Formula  Symmetry  System  Functional  Result
orthorhombic Ca2Pt5AuAl4 intermetallic  Cmmm  [001] axis strained uniaxially by +0.75%  CHGNet 0.3.0 (machine-learned potential)  strain energy 0.362 meV per atom; applied uniaxial stress (σ > 0 for tension) 0.793 GPa
MgO2  Pa-3  -3% biaxial strain in the (001) plane  r²SCAN  strain energy 17.22 meV per atom; average in-plane stress (σ_xx + σ_yy)/2 (tensile > 0) -10.25 GPa
damiaoite (PtIn2)  -  [110] axis strained uniaxially by +1.5%  MACE-MPA-0 (machine-learned potential)  strain energy 1.258 meV per atom; applied uniaxial stress (σ > 0 for tension) 1.204 GPa
rhombohedral TlAsF6  R-3  -1.5% (11-20) biaxial strain  BEEF-vdW  strain energy 1.372 meV per atom; average in-plane stress (σ_xx + σ_yy)/2 (tensile > 0) -0.465 GPa
tetragonal ordered Mg0.5Cd0.5Se  P-4m2  -1.2% (001) biaxial strain  GGA-PBEsol  strain energy 1.090 meV per atom; average in-plane stress (σ_xx + σ_yy)/2 (tensile > 0) -0.522 GPa
tetragonal SrMg2Bi2 intermetallic  I4/mmm  -2% (001) biaxial strain  GGA-PBEsol  strain energy 5.019 meV per atom; average in-plane stress (σ_xx + σ_yy)/2 (tensile > 0) -1.458 GPa
rhombohedral TlHF2  R-3m  [0001] axis strained uniaxially by -0.5%  GGA-PBEsol  strain energy 0.024 meV per atom; applied uniaxial stress (σ > 0 for tension) -0.079 GPa
half-Heusler HfPtGe  F-43m  +0.8% biaxial strain in the (111) plane  PET-OMAD-S (machine-learned potential)  strain energy 2.076 meV per atom; average in-plane stress (σ_xx + σ_yy)/2 (tensile > 0) 2.164 GPa
α-PtO2  P6_3mc  -2% (0001) biaxial strain  PET-OMat-S+D3(BJ) (machine-learned potential)  strain energy 12.39 meV per atom; average in-plane stress (σ_xx + σ_yy)/2 (tensile > 0) -8.319 GPa
Al2WO6  P-31m  -1.2% biaxial strain in the (0001) plane  GGA-PBEsol  strain energy 4.046 meV per atom; average in-plane stress (σ_xx + σ_yy)/2 (tensile > 0) -5.867 GPa
wurtzite SiGe  P63mc  +2.4% biaxial strain in the (0001) plane, other dimensions held  MS1  strain energy 16.37 meV per atom; average in-plane stress (σ_xx + σ_yy)/2 (tensile > 0) 4.959 GPa
monoclinic AuPS2  Cm  [001] axis strained uniaxially by +0.8%  r2SCAN+D3(BJ)  strain energy 0.221 meV per atom; applied uniaxial stress (σ > 0 for tension) 0.416 GPa